crystal & space group & case & method & surface energy σ [J/m²] \\
\hline
(001)-oriented Hf2CN surface & #141 & 9.1 Å film & r2SCAN+D3(BJ)-ATM & 1.95 \\